First-principles data

1. Al7BN8 [Cm], Nb on B's site, an ordered alloy: DFT-r2SCAN Nb–N nearest-neighbour bond length for charge +2 1.94 Å, niobium displacement from the lattice site in the +2 charge state 0.16 Å, Nb–N nearest-neighbour bond length for charge +1 1.96 Å, niobium displacement from the lattice site in the +1 charge state 0.26 Å, Nb–N nearest-neighbour bond length for charge 0 2.09 Å, niobium displacement from the lattice site in the 0 charge state 0.33 Å